Computed values

When tetragonal perovskite strontium hafnium oxide(110) surface is calculated with HSE06, with the vacuum from r2SCAN, the E_vac − E_VBM (HSE06) is 5.97 eV and the HSE06 electron affinity is 0.25 eV.